Relaxed structures from a DFT study of interstitial H in amorphous In-Sn oxide (In:Sn = 5:1)

They can include metastable forms and reference structures, such as a clean host or a free molecule. Learned potentials proposed many of the starting structures, and made any amorphous part.

A periodic cell (HIn50O95Sn10, charge +1), relaxed in HSE06:
156
Lattice="12.6309 0 0 0 12.6309 0 0 0 12.6309" pbc="T T T"
O 0.042 1.47 0.024
In 10.091 11.431 0.048
In 8.399 1.748 0.063
In 5.042 1.673 0.305
O 8.375 10.319 0.363
O 4.483 11.391 0.546
O 3.002 1.604 0.552
O 6.725 0.618 0.685
O 1.784 4.224 0.737
In 6.516 11.129 0.78
O 2.829 8.883 0.929
O 7.911 3.514 1.043
O 11.868 11.395 0.992
In 8.276 8.265 1.098
O 6.186 8.86 1.087
O 10.377 8.382 1.185
O 7.44 6.249 1.329
O 9.678 0.632 1.461
O 4.278 6.508 1.537
In 11.431 1.835 1.611
In 3.8 4.412 1.606
In 9.38 5.043 1.615
O 0.531 6.475 1.585
O 1.574 11.924 1.865
In 3.241 10.668 2.033
O 11.153 3.815 2.068
In 2.36 7.282 2.139
O 4.75 2.694 2.466
In 2.798 1.492 2.6
In 0.482 4.489 2.578
O 0.786 2.191 2.728
In 6.024 7.123 2.836
In 11.524 7.731 2.834
Sn 12.54 11.148 2.807
O 0.309 9.242 3.02
O 10.342 6.139 3.092
O 7.249 11.515 3.09
O 8.015 8.078 3.201
O 3.986 12.493 3.196
O 2.489 4.733 3.262
In 6.595 3.596 3.449
O 8.486 4.508 3.512
In 9.084 0.295 3.569
O 10.553 11.205 3.57
O 5.306 5.338 3.686
O 10.904 1.593 3.768
O 7.379 1.653 3.804
O 5.506 8.886 3.846
O 2.694 10.081 4.035
In 5.85 0.116 4.136
O 2.961 7.403 4.081
H 10.375 10.381 4.068
In 7.356 9.758 4.192
In 10.179 3.696 4.37
O 0.186 6.795 4.374
O 0.438 12.262 4.397
Sn 0.222 1.762 4.627
In 9.085 6.782 4.626
O 12.414 3.842 4.656
O 2.353 1.548 4.842
Sn 3.459 5.526 4.835
O 10.413 8.502 4.801
In 1.296 8.559 4.878
In 2.767 11.954 4.937
O 6.9 3.786 5.549
In 4.342 8.963 5.49
O 8.341 0.188 5.643
O 4.729 11.267 5.559
O 7.309 6.925 5.703
O 10.344 5.439 5.776
O 5.534 1.227 5.863
Sn 12.483 5.518 5.918
Sn 7.514 2.001 6.092
O 9.467 2.7 6.058
O 4.247 4.142 6.062
O 8.013 10.037 6.069
O 1.871 5.586 6.179
O 4.462 6.725 6.165
O 0.144 9.718 6.153
In 12.336 11.771 6.42
O 12.255 1.258 6.462
In 3.607 2.286 6.462
In 6.094 5.39 6.502
O 2.6 8.726 6.664
Sn 10.98 8.816 6.712
O 1.962 11.98 6.825
O 10.567 10.845 6.981
O 12.172 7.108 7.154
In 7.48 8.412 7.204
O 5.521 9.158 7.217
In 8.649 11.668 7.341
O 9.424 7.677 7.448
O 11.941 4.325 7.539
In 5.01 11.977 7.474
In 10.784 2.411 7.614
In 2.787 6.823 7.641
O 1.954 2.652 7.844
In 9.924 5.644 7.862
O 7.279 2.162 8.045
In 1.857 10.235 8.034
O 3.938 1.013 8.08
O 7.391 5.474 8.296
O 6.829 12.059 8.341
O 9.976 0.653 8.601
In 1.277 0.827 8.594
O 0.237 11.609 8.577
O 11.6 9.001 8.704
O 3.836 10.808 8.926
O 9.583 3.821 8.983
In 0.837 3.954 9.019
O 1.385 5.966 9.01
O 4.318 6.839 9.016
In 4.87 8.883 9.134
O 8.986 10.598 9.14
Sn 12.585 7.361 9.195
O 12.157 2.073 9.325
O 1.678 8.584 9.267
Sn 7.403 3.597 9.358
O 7.018 8.563 9.371
In 11.058 10.819 9.437
O 5.328 3.839 9.557
O 10.856 6.338 9.719
In 3.966 2.18 9.771
In 7.316 6.67 10.125
In 7.046 0.252 10.205
Sn 10.661 1.148 10.418
O 2.694 3.765 10.435
O 2.098 1.042 10.523
In 4.056 5.367 10.501
Sn 8.195 9.776 10.748
O 7.343 2.202 10.842
O 4.953 0.673 10.914
In 10.48 4.496 10.885
O 8.019 4.872 10.894
O 0.036 4.281 11.033
O 11.618 12.149 11.031
O 4.188 9.183 11.07
O 6.6 10.961 11.101
In 3.98 11.402 11.082
O 10.286 9.773 11.226
O 9.023 0.112 11.316
O 0.101 7.632 11.313
In 2.049 8.743 11.367
O 5.692 6.393 11.455
O 8.424 7.891 11.516
O 1.964 10.832 11.45
O 10.201 2.572 11.721
O 2.767 6.703 11.739
In 10.647 7.741 11.843
In 1.582 2.653 11.925
In 0.905 5.792 12.177
In 0.791 12.212 12.348
O 4.923 3.814 12.539
O 10.382 5.75 12.515
In 6.732 4.831 12.57
In 4.704 7.902 12.625

A periodic cell (HIn50O95Sn10, charge -1), relaxed in r2SCAN:
156
Lattice="12.6309 0 0 0 12.6309 0 0 0 12.6309" pbc="T T T"
O 0.066 1.291 0.047
In 8.465 1.676 0.037
In 4.692 7.75 0.013
In 5.127 1.731 0.268
O 8.389 10.285 0.312
O 12.147 10.899 0.513
O 3.08 1.758 0.587
O 6.78 0.596 0.663
O 1.668 4.123 0.698
O 4.539 11.335 0.681
O 8.012 3.486 0.95
O 2.901 8.834 0.882
In 6.574 11.108 0.943
O 6.183 8.786 1.036
In 8.24 8.191 1.079
O 10.348 8.417 1.104
O 7.421 6.207 1.31
O 9.787 0.445 1.372
In 3.697 4.28 1.514
In 9.384 5.021 1.541
O 0.465 6.318 1.538
O 4.2 6.398 1.559
In 11.497 1.687 1.663
O 1.795 11.745 1.779
O 11.069 3.69 2.084
In 2.247 7.295 2.086
O 5.087 2.882 2.253
In 3.546 10.393 2.3
In 2.618 1.006 2.426
Sn 0.083 10.901 2.482
In 0.462 4.359 2.572
In 11.617 7.618 2.598
O 0.791 2.07 2.708
O 0.622 8.898 2.716
In 5.878 7.313 2.869
O 10.304 6.192 2.97
O 7.337 11.463 3.074
O 2.478 4.618 3.247
O 7.882 8.129 3.194
O 4.033 12.371 3.305
In 9.006 0.364 3.458
In 6.561 3.703 3.49
O 8.427 4.705 3.493
O 5.021 9.131 3.499
H 10.742 11.052 3.582
O 10.946 1.488 3.788
O 7.983 2.097 3.795
O 5.325 5.514 3.855
O 2.837 7.357 4.043
In 9.995 3.488 4.247
In 8.442 9.835 4.24
O 2.541 10.088 4.224
O 10.009 11.3 4.196
O 0.015 6.776 4.378
In 5.926 12.364 4.397
In 8.919 6.591 4.507
O 0.531 12.27 4.53
O 12.374 3.764 4.615
Sn 0.26 1.707 4.667
Sn 3.4 5.54 4.795
O 2.371 1.558 4.854
O 10.028 8.447 4.882
In 1.2 8.5 4.865
In 2.667 11.985 5.064
O 5.556 1.582 5.283
In 4.26 9.001 5.428
O 7.912 0.142 5.585
O 7 3.959 5.596
O 7.219 6.998 5.703
O 4.665 11.275 5.666
O 10.229 5.343 5.751
Sn 12.375 5.438 5.871
O 12.496 9.653 5.941
Sn 7.474 2.085 5.997
O 9.48 2.554 6.027
O 4.206 4.232 6.119
O 1.78 5.569 6.133
O 4.343 6.827 6.137
O 7.7 10.162 6.088
In 11.981 11.684 6.188
In 3.745 2.276 6.327
O 12.271 1.19 6.538
In 5.985 5.484 6.491
O 2.45 8.735 6.673
Sn 10.844 8.717 6.72
O 10.334 10.758 7.024
O 12.022 7.014 7.138
O 2.369 12.015 7.139
In 7.366 8.483 7.185
O 5.359 9.154 7.231
In 8.43 11.738 7.358
O 11.965 4.223 7.49
In 10.759 2.401 7.582
In 2.703 6.802 7.618
O 9.287 7.7 7.592
In 4.761 11.782 7.655
In 9.741 5.625 7.816
O 4.439 1.173 7.922
O 2.111 2.519 7.928
O 7.325 2.096 7.979
In 1.794 10.203 8.123
O 7.404 5.445 8.261
O 0.099 11.512 8.301
In 1.1 0.744 8.431
O 6.649 11.983 8.418
O 9.898 0.567 8.487
O 11.626 8.972 8.652
O 9.55 3.754 8.933
In 0.846 3.857 8.972
O 1.322 5.883 8.981
O 4.286 6.662 8.963
In 4.774 8.71 9.144
O 8.802 10.584 9.123
O 3.787 10.653 9.095
Sn 12.529 7.284 9.165
O 12.091 2.011 9.273
Sn 7.345 3.531 9.313
O 1.676 8.458 9.253
In 10.898 10.783 9.271
O 6.921 8.526 9.373
O 5.295 3.771 9.474
In 3.851 2.095 9.639
O 10.765 6.303 9.689
In 7.322 6.625 10.085
In 6.925 0.216 10.245
Sn 10.551 1.086 10.318
O 2.634 3.662 10.425
O 1.909 0.911 10.462
In 4.061 5.23 10.529
O 7.31 2.164 10.842
In 10.422 4.444 10.832
Sn 8.086 9.751 10.76
O 11.585 12.1 10.816
O 4.844 0.65 10.934
O 8.026 4.811 10.863
O 12.607 4.172 10.965
O 4.203 9.007 11.098
O 10.22 9.707 11.086
O 2.048 10.71 11.249
O 6.474 10.931 11.168
In 4.13 11.214 11.225
O 8.996 0.027 11.27
O 0.063 7.563 11.282
O 5.704 6.334 11.409
In 2.043 8.639 11.381
O 8.381 7.838 11.497
O 10.21 2.505 11.665
O 2.712 6.571 11.727
In 10.596 7.713 11.748
In 1.513 2.558 11.889
In 0.81 12.119 11.966
In 0.814 5.691 12.123
O 4.85 3.86 12.35
O 10.464 5.716 12.476
In 6.715 4.782 12.57
In 10.213 11.29 12.592

A periodic cell (HIn50O95Sn10, charge -1), relaxed in HSE06:
156
Lattice="12.6309 0 0 0 12.6309 0 0 0 12.6309" pbc="T T T"
In 8.473 1.668 0.03
O 0.094 1.295 0.09
O 8.411 10.259 0.326
In 5.143 1.695 0.42
O 12.153 10.931 0.474
O 3.08 1.714 0.57
O 6.81 0.572 0.682
O 1.717 4.125 0.668
O 4.598 11.268 0.688
O 2.905 8.834 0.841
O 7.999 3.457 0.947
O 6.212 8.718 1.025
In 6.622 11.091 0.99
In 8.267 8.141 1.084
O 10.365 8.371 1.092
O 7.461 6.152 1.326
O 9.765 0.484 1.414
In 3.727 4.305 1.509
In 9.409 4.952 1.536
O 0.496 6.297 1.531
O 4.176 6.41 1.514
In 11.479 1.692 1.674
O 1.803 11.705 1.79
O 11.163 3.717 2.037
In 2.25 7.326 2.067
O 5.035 2.871 2.295
In 3.55 10.392 2.286
In 2.547 0.979 2.383
In 0.522 4.32 2.538
Sn 0.062 10.889 2.451
In 11.634 7.569 2.573
O 0.761 2.045 2.738
O 0.612 8.884 2.686
In 5.871 7.307 2.834
O 10.248 6.2 2.941
O 7.292 11.416 3.108
O 2.495 4.594 3.236
O 7.87 8.125 3.197
O 4.024 12.432 3.28
In 6.582 3.681 3.434
In 8.966 0.419 3.52
O 8.514 4.494 3.494
O 4.97 9.081 3.462
H 10.699 11.083 3.554
O 10.867 1.569 3.791
O 7.344 1.69 3.799
O 5.324 5.495 3.772
O 2.799 7.33 4.021
O 9.954 11.312 4.143
In 8.415 9.849 4.239
O 2.55 10.101 4.197
In 5.912 12.516 4.33
In 10.171 3.586 4.352
O 12.623 6.813 4.383
In 8.933 6.594 4.484
O 12.407 3.775 4.631
O 0.533 12.278 4.553
Sn 0.269 1.689 4.699
Sn 3.417 5.534 4.761
In 1.212 8.527 4.837
O 2.347 1.565 4.876
O 9.996 8.451 4.903
In 2.696 11.999 5.023
In 4.288 9.044 5.415
O 6.855 3.839 5.525
O 4.696 11.252 5.637
O 8.007 0.147 5.666
O 10.27 5.373 5.705
O 7.259 6.88 5.677
O 5.41 1.289 5.803
Sn 12.416 5.476 5.867
O 12.492 9.639 5.927
O 9.372 2.608 6.001
Sn 7.373 2.024 6.06
O 4.18 4.212 6.091
O 1.793 5.595 6.109
O 4.363 6.786 6.087
O 7.789 10.087 6.139
In 12.056 11.673 6.244
O 12.138 1.182 6.487
In 3.575 2.327 6.454
In 5.986 5.423 6.476
Sn 10.842 8.728 6.712
O 2.482 8.752 6.654
O 12.015 7.021 7.145
In 7.402 8.371 7.14
O 10.382 10.769 7.069
O 2.354 12.034 7.071
O 5.426 9.003 7.166
In 8.435 11.688 7.378
O 11.861 4.293 7.486
In 10.695 2.385 7.553
In 2.741 6.823 7.569
O 9.32 7.65 7.587
In 4.777 12.023 7.561
O 1.795 2.613 7.683
In 9.899 5.628 7.816
O 7.223 2.177 8.009
In 1.9 10.251 8.115
O 4.015 1.21 8.158
O 7.334 5.448 8.27
O 0.173 11.539 8.331
O 6.636 12.078 8.396
O 9.821 0.647 8.517
In 1.192 0.789 8.462
O 11.598 8.962 8.652
O 9.544 3.805 8.93
In 0.789 3.895 8.943
O 1.334 5.911 8.93
O 4.269 6.737 8.955
O 3.891 10.719 9.011
In 4.842 8.783 9.094
O 12.061 2.035 9.245
Sn 12.567 7.322 9.163
O 1.663 8.526 9.248
O 8.822 10.695 9.208
Sn 7.387 3.574 9.336
In 10.936 10.776 9.281
O 6.975 8.537 9.357
O 5.343 3.832 9.569
O 10.836 6.308 9.713
In 4.063 2.164 9.911
In 7.297 6.629 10.077
In 7.004 0.182 10.261
Sn 10.56 1.103 10.307
O 2.66 3.661 10.376
O 1.872 0.94 10.498
In 4.031 5.301 10.48
O 7.373 2.145 10.806
In 10.448 4.447 10.834
Sn 8.118 9.727 10.77
O 11.589 12.117 10.786
O 8.033 4.837 10.872
O 4.927 0.626 11.038
O 0.01 4.191 10.96
O 4.228 9.019 11.049
O 10.234 9.689 11.092
O 6.521 10.913 11.158
In 4.192 11.207 11.219
O 9.04 0.036 11.316
O 0.092 7.576 11.282
O 2.109 10.75 11.253
O 5.691 6.325 11.41
In 2.067 8.677 11.352
O 8.391 7.823 11.491
O 10.219 2.516 11.648
O 2.713 6.592 11.68
In 10.613 7.693 11.737
In 1.508 2.571 11.875
In 0.81 12.14 11.918
In 0.845 5.707 12.115
O 4.893 3.797 12.389
O 10.453 5.701 12.471
In 6.722 4.776 12.555
In 4.695 7.772 12.615
In 10.214 11.29 12.591

A periodic cell (HIn50O95Sn10, charge -1), relaxed in r2SCAN:
156
Lattice="12.6309 0 0 0 12.6309 0 0 0 12.6309" pbc="T T T"
In 8.45 1.708 0.04
In 10.13 11.335 0.033
In 5.191 1.729 0.236
O 8.37 10.265 0.324
O 3.146 1.901 0.613
O 1.656 4.135 0.64
O 4.519 11.269 0.645
O 6.79 0.557 0.668
O 2.837 8.731 0.935
In 6.547 11.076 0.949
O 8.005 3.52 0.95
O 10.437 8.334 0.979
O 6.238 8.768 1.029
In 8.331 8.206 1.094
O 11.819 11.601 1.214
O 7.499 6.237 1.314
O 9.676 0.586 1.436
In 3.712 4.171 1.417
In 11.477 1.715 1.545
In 9.425 5.024 1.528
O 4.36 6.306 1.472
O 0.53 6.388 1.525
O 1.841 11.825 1.695
O 11.113 3.722 2.011
In 2.45 7.036 2.064
O 5.153 2.896 2.242
In 3.404 10.393 2.231
In 2.634 0.992 2.389
In 0.463 4.359 2.525
In 11.665 7.609 2.534
O 0.791 2.085 2.644
H 10.177 10.07 2.581
In 5.979 7.344 2.87
O 10.336 6.216 2.954
O 0.169 9.254 3.046
O 2.506 4.749 3.127
Sn 11.809 10.951 3.09
O 7.446 11.484 3.106
O 7.981 8.188 3.209
O 4.053 12.346 3.282
In 9.052 0.393 3.537
In 6.603 3.734 3.477
O 8.467 4.729 3.497
O 5.019 9.112 3.454
O 10.948 1.573 3.725
O 7.995 2.117 3.857
O 5.374 5.556 3.866
O 2.835 7.369 4.036
In 8.731 9.926 4.186
O 2.547 10.04 4.194
In 9.986 3.508 4.296
O 0.058 6.777 4.348
O 0.355 12.154 4.324
O 10.347 11.528 4.433
In 5.947 12.305 4.392
In 8.978 6.642 4.496
Sn 0.217 1.703 4.578
O 12.405 3.782 4.583
O 2.301 1.452 4.79
Sn 3.43 5.545 4.775
In 1.169 8.523 4.864
O 10.142 8.462 4.95
In 2.648 11.928 4.982
O 5.554 1.508 5.322
In 4.274 8.992 5.38
O 7.949 0.129 5.617
O 7.022 3.936 5.596
O 4.646 11.251 5.648
O 10.261 5.362 5.738
O 7.257 6.974 5.68
Sn 12.406 5.443 5.853
Sn 7.475 2.063 6.011
O 4.227 4.171 6.009
O 7.785 10.128 5.999
O 9.504 2.545 6.077
O 1.812 5.546 6.116
O 4.375 6.8 6.137
O 12.585 9.732 6.119
In 11.865 11.747 6.241
In 3.703 2.235 6.283
O 12.273 1.178 6.447
In 6.012 5.464 6.455
O 2.473 8.698 6.628
Sn 10.87 8.725 6.809
O 2.269 11.959 7.03
O 12.088 7.043 7.127
In 7.372 8.479 7.122
O 10.315 10.713 7.14
O 5.369 9.176 7.205
In 8.409 11.668 7.362
O 11.957 4.233 7.482
In 10.794 2.355 7.633
In 2.739 6.802 7.598
O 9.291 7.684 7.618
In 4.737 11.748 7.638
O 2.051 2.535 7.759
In 9.752 5.598 7.804
O 4.324 1.117 7.902
O 7.337 2.064 7.996
In 1.644 10.157 7.987
O 7.438 5.418 8.232
In 1.228 0.722 8.446
O 0.065 11.577 8.368
O 6.628 11.97 8.398
O 10.019 0.541 8.607
O 11.625 8.966 8.738
O 9.579 3.738 8.942
In 0.897 3.858 8.908
O 1.37 5.884 8.953
O 4.315 6.707 8.958
In 4.771 8.764 9.136
O 3.707 10.674 9.087
Sn 12.577 7.271 9.157
O 1.689 8.478 9.226
O 8.802 10.677 9.22
O 12.195 1.981 9.295
Sn 7.38 3.514 9.319
O 6.927 8.541 9.337
O 5.331 3.784 9.428
In 10.918 10.808 9.37
In 3.952 2.095 9.651
O 10.799 6.3 9.675
In 7.321 6.625 10.028
In 7 0.164 10.243
O 2.679 3.696 10.343
O 2.143 0.983 10.371
Sn 10.736 1.044 10.437
In 4.088 5.255 10.501
O 7.315 2.139 10.841
In 10.466 4.412 10.814
O 8.031 4.818 10.847
Sn 8.08 9.728 10.779
O 4.916 0.632 10.938
O 0.013 4.181 10.898
O 4.177 9.048 11.102
O 11.659 12.005 11.059
O 10.233 9.725 11.156
O 6.482 10.91 11.169
In 4.036 11.272 11.2
O 9.055 0.058 11.312
O 0.087 7.563 11.26
O 5.723 6.365 11.382
In 2.05 8.636 11.37
O 1.941 10.718 11.394
O 8.388 7.816 11.463
In 10.587 7.656 11.634
O 10.267 2.499 11.713
O 2.73 6.57 11.718
In 1.575 2.553 11.792
In 0.814 5.697 12.091
O 4.915 3.843 12.285
O 10.516 5.68 12.445
In 0.817 12.011 12.478
O 0.104 1.342 12.572
In 6.733 4.844 12.573
In 4.727 7.787 12.629

A periodic cell (HIn50O95Sn10, charge -1), relaxed in HSE06:
156
Lattice="12.6309 0 0 0 12.6309 0 0 0 12.6309" pbc="T T T"
In 8.452 1.72 0.027
In 10.142 11.348 0.05
In 5.195 1.737 0.328
O 8.393 10.258 0.337
O 6.795 0.546 0.624
O 3.147 1.926 0.628
O 1.692 4.177 0.628
O 4.587 11.206 0.64
O 7.993 3.513 0.94
O 2.849 8.74 0.891
O 10.423 8.218 0.986
O 6.253 8.719 1.006
In 6.595 11.069 1.008
In 8.336 8.178 1.087
O 11.825 11.646 1.219
In 3.73 4.207 1.408
O 7.511 6.202 1.351
O 4.331 6.328 1.437
O 9.644 0.644 1.46
In 11.456 1.726 1.541
In 9.448 4.97 1.538
O 0.55 6.403 1.53
O 1.904 11.845 1.633
O 11.211 3.755 1.913
In 2.455 7.079 2.057
In 3.413 10.402 2.183
O 5.116 2.904 2.254
In 2.578 1.018 2.373
In 0.502 4.348 2.511
H 10.276 9.937 2.463
In 11.657 7.585 2.561
O 0.743 2.071 2.666
In 5.98 7.323 2.83
O 10.313 6.178 2.981
O 0.159 9.243 3.044
O 2.514 4.725 3.123
Sn 11.717 10.908 3.074
O 7.363 11.449 3.117
O 7.978 8.198 3.208
O 4.067 12.445 3.262
In 6.609 3.703 3.439
O 4.997 9.051 3.425
O 8.539 4.504 3.493
In 8.982 0.459 3.559
O 10.846 1.67 3.724
O 5.383 5.535 3.814
O 7.322 1.691 3.86
O 2.827 7.342 4.031
O 2.574 10.062 4.124
In 8.661 9.95 4.203
O 10.163 11.505 4.25
O 0.233 12.144 4.267
In 5.938 12.509 4.321
In 10.154 3.626 4.417
O 0.065 6.789 4.358
In 9 6.67 4.493
Sn 0.149 1.646 4.568
O 12.403 3.791 4.598
O 2.237 1.428 4.787
Sn 3.445 5.518 4.751
In 1.206 8.543 4.83
In 2.721 11.933 4.923
O 10.124 8.485 4.95
In 4.318 9.014 5.359
O 6.905 3.822 5.543
O 4.655 11.244 5.637
O 8.011 0.139 5.72
O 10.291 5.4 5.727
O 7.304 6.896 5.663
O 5.407 1.22 5.881
O 4.2 4.086 5.931
Sn 12.449 5.474 5.862
Sn 7.389 2.007 6.092
O 9.403 2.591 6.055
O 1.832 5.554 6.109
O 4.394 6.717 6.12
O 12.607 9.65 6.097
O 7.934 10.099 6.108
O 12.143 1.176 6.397
In 3.508 2.252 6.38
In 6.031 5.417 6.425
In 12.227 11.704 6.383
O 2.543 8.719 6.611
Sn 10.88 8.761 6.792
O 1.864 11.931 6.788
O 12.068 7.035 7.14
In 7.433 8.412 7.102
O 5.452 9.045 7.123
O 10.502 10.795 7.148
In 8.565 11.678 7.4
O 11.887 4.276 7.484
In 4.948 12.004 7.526
In 10.749 2.344 7.602
O 1.804 2.595 7.646
In 2.771 6.816 7.566
O 9.336 7.648 7.597
In 9.884 5.611 7.82
O 7.241 2.127 8.044
In 1.852 10.206 8.033
O 3.782 0.994 8.079
O 7.357 5.42 8.241
O 6.742 12.041 8.428
In 1.329 0.758 8.54
O 9.951 0.613 8.617
O 0.216 11.558 8.577
O 11.589 8.932 8.742
O 9.564 3.783 8.936
In 0.835 3.894 8.919
O 1.374 5.906 8.91
O 3.824 10.755 8.92
O 4.299 6.77 8.961
Sn 12.602 7.296 9.149
In 4.84 8.824 9.061
O 1.69 8.517 9.221
O 8.917 10.65 9.228
O 12.166 1.985 9.285
Sn 7.371 3.56 9.342
O 6.97 8.56 9.319
In 11.022 10.766 9.428
O 5.306 3.772 9.465
O 10.855 6.297 9.7
In 4.003 2.107 9.805
In 7.297 6.645 10.018
In 7.042 0.171 10.308
O 2.674 3.718 10.319
Sn 10.723 1.046 10.416
O 2.137 1.045 10.47
In 4.071 5.293 10.462
O 7.34 2.157 10.835
In 10.477 4.404 10.813
O 8.003 4.849 10.842
Sn 8.134 9.732 10.773
O 0.027 4.215 10.917
O 4.944 0.613 10.98
O 4.198 9.079 11.027
O 6.536 10.897 11.141
O 11.65 12.037 11.085
O 10.278 9.717 11.209
In 4.101 11.26 11.192
O 9.068 0.056 11.331
O 0.108 7.579 11.254
In 2.069 8.669 11.338
O 5.709 6.366 11.376
O 8.401 7.826 11.441
O 2.002 10.758 11.384
In 10.597 7.629 11.634
O 10.262 2.495 11.681
O 2.739 6.604 11.675
In 1.558 2.605 11.816
In 0.846 5.736 12.092
O 4.945 3.826 12.306
O 10.446 5.658 12.426
In 0.832 12.044 12.459
O 0.127 1.368 12.611
In 6.74 4.858 12.569
In 4.723 7.813 12.587

A periodic cell (HIn50O95Sn10, charge -1), relaxed in r2SCAN:
156
Lattice="12.6309 0 0 0 12.6309 0 0 0 12.6309" pbc="T T T"
O 0.107 1.479 0.003
In 8.443 1.77 0.028
In 4.659 7.777 0.065
In 10.123 11.435 0.074
In 5.142 1.774 0.239
O 8.359 10.313 0.33
O 6.772 0.62 0.6
O 3.096 1.887 0.644
O 1.637 4.215 0.74
O 4.557 11.316 0.713
O 7.999 3.551 0.961
In 6.58 11.163 0.972
O 11.922 11.746 1.036
In 8.232 8.233 1.091
O 2.896 8.746 1.14
O 6.168 8.784 1.093
O 10.343 8.403 1.186
O 7.505 6.238 1.306
Sn 0.521 10.109 1.326
O 9.632 0.592 1.371
In 3.691 4.165 1.526
In 9.443 5.019 1.546
O 4.343 6.292 1.547
O 0.435 6.414 1.645
In 11.571 1.421 1.711
O 1.922 11.533 1.716
O 11.051 3.534 2.083
In 2.39 6.975 2.139
O 5.18 2.901 2.239
In 2.53 0.817 2.304
In 3.69 10.329 2.406
In 0.376 4.337 2.565
O 0.828 2.008 2.72
In 11.526 7.689 2.827
In 5.94 7.29 2.913
O 10.445 6.044 3.053
O 0.072 9.35 3.147
O 7.297 11.483 3.095
O 2.46 4.772 3.2
O 7.953 8.078 3.213
O 4.019 12.377 3.314
O 9.962 11.06 3.45
In 9.022 0.326 3.463
In 6.606 3.709 3.503
O 8.45 4.718 3.491
O 5.15 9.118 3.603
H 10.904 10.862 3.559
O 10.975 1.377 3.832
O 8.052 2.112 3.805
O 5.356 5.525 3.93
O 2.867 7.382 4.09
In 10.026 3.425 4.177
In 8.475 9.8 4.23
O 2.648 10.05 4.293
In 5.921 12.373 4.416
In 8.96 6.548 4.539
O 0.083 6.84 4.457
O 12.385 3.754 4.611
O 0.513 12.255 4.556
Sn 0.293 1.667 4.685
Sn 3.414 5.55 4.847
O 2.379 1.555 4.93
O 10.129 8.43 4.867
In 1.213 8.604 4.874
In 2.635 11.987 5.051
O 5.628 1.592 5.297
In 4.289 8.995 5.486
O 8.016 0.139 5.565
O 7.067 3.965 5.607
O 7.244 7.025 5.708
O 4.653 11.322 5.695
O 10.258 5.355 5.795
Sn 12.393 5.448 5.887
Sn 7.549 2.088 5.995
O 9.542 2.577 6.018
O 4.247 4.206 6.105
O 7.733 10.166 6.072
O 1.806 5.524 6.175
O 4.378 6.818 6.204
O 0.03 9.658 6.235
In 3.795 2.25 6.331
In 12.133 11.707 6.299
In 6.026 5.481 6.466
O 12.338 1.232 6.597
O 2.51 8.708 6.724
Sn 10.87 8.745 6.749
O 10.366 10.795 6.869
O 2.237 11.991 7.115
O 12.027 7.028 7.169
In 7.362 8.509 7.207
O 5.371 9.236 7.299
In 8.496 11.74 7.357
O 12.017 4.23 7.499
In 10.8 2.436 7.582
In 2.714 6.8 7.646
O 9.283 7.733 7.562
In 4.83 11.72 7.691
In 9.723 5.657 7.824
O 4.41 1.102 7.932
O 7.326 2.124 7.974
O 2.179 2.564 7.976
In 1.735 10.181 8.088
O 7.414 5.487 8.27
In 1.13 0.793 8.419
O 0.08 11.557 8.45
O 6.722 11.997 8.429
O 9.923 0.559 8.466
O 11.524 8.965 8.724
O 9.546 3.766 8.923
In 0.878 3.903 8.978
O 1.333 5.931 9.004
O 4.253 6.734 9.043
O 8.877 10.515 9.095
O 3.755 10.687 9.137
Sn 12.505 7.297 9.18
In 4.754 8.759 9.222
O 12.092 2.034 9.296
Sn 7.347 3.57 9.309
O 1.603 8.529 9.325
O 5.294 3.828 9.45
O 6.909 8.563 9.41
In 10.928 10.801 9.366
In 3.872 2.15 9.607
O 10.736 6.302 9.674
In 7.334 6.663 10.104
In 6.904 0.252 10.265
Sn 10.512 1.128 10.295
O 2.668 3.727 10.425
O 1.925 1.003 10.451
In 4.062 5.287 10.579
O 7.258 2.214 10.844
In 10.437 4.479 10.819
Sn 8.107 9.804 10.774
O 4.816 0.683 10.938
O 8.024 4.851 10.876
O 11.533 12.16 10.915
O 0 4.24 10.961
O 6.467 10.945 11.15
O 8.955 0.064 11.238
O 4.11 9.055 11.183
O 10.258 9.814 11.225
O 0.002 7.575 11.273
In 4.098 11.258 11.267
O 5.706 6.399 11.433
In 1.954 8.694 11.448
O 2 10.806 11.384
O 8.424 7.888 11.496
O 10.162 2.553 11.61
O 2.654 6.637 11.835
In 10.595 7.765 11.823
In 0.786 12.352 11.83
In 1.533 2.713 11.879
In 0.703 5.773 12.212
O 4.852 3.89 12.333
O 10.564 5.725 12.498
In 6.702 4.845 12.601
